Calculated properties

With r²SCAN, we obtain for the point defect Nb_{Zr} in Pt2IrZr (P4/mmm) (1 in every 8 substituted) a unit-cell edge length a of 3.961 angstrom, a cell parameter along the c axis of 4.047 angstrom, an average nearest-neighbor distance at the 12-coordinate dopant site of 2.788 angstrom and a volumetric strain based on volume per atom of -0.446 %. With GGA-PBEsol, we obtain for a two-dimensional (2D) nanosheet of VHf2Te6 (C2/m) (1 ML) a mean density of states in a window of roughly ±0.2 eV centred on EF of 0.561 states/eV per atom, a spin polarization around the Fermi energy of 72.19 % and a largest atomic spin magnetic moment of 1.534 μB. With GGA-PBEsol, we obtain for Al6GaN7 (Imm2) a Hill-averaged shear modulus GH of 117.4 GPa, an isotropic Young's modulus in the Voigt–Reuss–Hill (VRH) scheme of 294.5 GPa, a Poisson's ratio (Hill) of 0.255 and a theoretical Vickers hardness (Hv, empirical model) of 17.72 GPa. Calculations on ZnRu2W (110) (Fm-3m) (8.6 Å thick film) with r2SCAN+SOC yield a mean density of states in a window of roughly ±0.2 eV centred on EF of 0.577 states/eV per atom. With HSE06, we obtain for HgAg2GeS3Se (010) (Cm) (15.9 Å thick film) a calculated band gap of 1.69 eV. With GGA-PBEsol, we obtain for the point defect Te_{Se} (next to 1 Au and 3 Ni) in Ni5AuSe8 (I-4m2) (1 in every 16 substituted) a mean density of states in a window of roughly ±0.4 eV centred on EF of 0.620 states/eV per atom. With r²SCAN, we obtain for Cd substituting for Ga (site 2 of 3) in InGa5PAs5 (P2) (1 in 10) a calculated width of the largest electronic gap close to EF of 0.552 eV and a calculated highest occupied to lowest unoccupied eigenvalue gap of 0.000 eV. With PET-OMat-S (machine-learned potential), we obtain for CoNi3 (P4/mmm) an elastic constant C44 of 131.5 GPa, a Poisson's ratio (Hill) of 0.290, a vL (polycrystal) of 5.997 km/s, a vt (polycrystal) of 3.260 km/s and an elastic Debye temperature θD of 490.2 K. In experiments on undoped HfSrO3 (cubic perovskite, Pm-3m), the band gap is 6.1 eV. With optB86b-vdW, we obtain for the point defect Lu_{Sr} (8-fold site) in HfSrO3 (Cmcm) (1 in every 8 substituted) a calculated width of the largest electronic gap close to EF of 4.142 eV and a calculated highest occupied to lowest unoccupied eigenvalue gap of 0.000 eV. With GGA-PBEsol, we obtain for the point defect Al_{Mg} in Ga2MgSe2Te2 (P1) (1 in every 5 substituted) (remark: doubtful) a substitution energy of 1.62 eV. Calculations on AgCuB2S4 (I-4) with MACE-MPA-0 (machine-learned potential) yield a vt (polycrystal) of 2.747 km/s and an elastic Debye temperature θD of 370.4 K. Calculations on the neutral point defect O_{i} in VNbTi (P4/nmm) (24-atom supercell) with r²SCAN yield a mean density of states in a window of roughly ±0.4 eV centred on EF of 1.254 states/eV per atom.